At the DFT (PBE) level, In2GeHfO7 in Cm (+1.5% biaxial strain in the (001) plane) shows a calculated band gap E$_{g}$ of 2.08 eV. At the revTPSS level, V$_{3}$MnLi$_{2}$O$_{8}$ in R3m (-1% [0001] uniaxial strain) shows a calculated band gap E$_{g}$ of 0.37 eV. At the DFT (PBEsol) level, WCu in P4/mmm (-3% biaxial strain in the (001) plane) shows a calculated band gap E$_{g}$ of 0.00 eV. At the DFT (PBE) level, Mo$_{2}$F$_{5}$ in C2/c (remark: not the ground state) shows a calculated band gap E$_{g}$ of 0.68 eV. According to rev-vdW-DF2, ordered SnS$_{1.5}$Se$_{0.5}$ in P3m1 ((0001) biaxial strain, ε$_{∥}$ = +1.5%, ε$_{⊥}$ = 0) has a calculated band gap E$_{g}$ of 0.59 eV. At the DFT (PBE) level, WZn$_{6}$TeN$_{8}$ in Pm (-1.2% [001] uniaxial strain) shows a calculated band gap E$_{g}$ of 1.18 eV. At the HSE06@PBE level, Ga$_{3}$NO$_{3}$ in P6$_{3}$/m (biaxially strained by -1.2% in the (10$\bar{1}$0) plane) shows a calculated band gap E$_{g}$ of 1.47 eV. At the GW (G0W0 from PBE) level, ordered AlP$_{0.5}$As$_{0.5}$ in R3m shows a calculated band gap E$_{g}$ of 2.06 eV. At the DFT (PBE) level, ordered Mg$_{0.2}$Zn$_{0.8}$S in R3m shows a calculated band gap E$_{g}$ of 2.36 eV. According to r2SCAN+D3(BJ), B6P5As in Cm has a calculated band gap E$_{g}$ of 1.32 eV. At the DFT (PBE) level, rutile titania shows a calculated band gap E$_{g}$ of 1.88 eV. Experiment gives it a band gap of 3.05 eV (rutile, 298 K). At the GW (G0W0 from PBE) level, β-cesium chloride shows a calculated band gap E$_{g}$ of 7.54 eV. As measured, CsCl (Pm-3m) has a band gap of 8.3 eV.